r²SCAN+rVV10 predicts that a surface Mg atom (bonded to 5 O, and to F of the adsorbate; 0.2 Å above the adsorbate-free surface's top heavy atom) beside reacted HF (split into F (on Mg) and H (on O)) on MgO(100) (clean surface) (areal coverage of 0.71 per square nanometer) (remark: other products may be lower) has a Mg-O bond length (min) of 2.01 Å, a maximum Mg–O bond length of 2.38 Å and a bond length between surface Mg and adsorbate F of 1.94 Å.